First-principles data

* cubic perovskite SrTaO3 (space group Pm-3m): RPBE (remark: doubtful) mean density of states in a window of roughly ±0.4 eV centred on E_F 0.224 states/eV per atom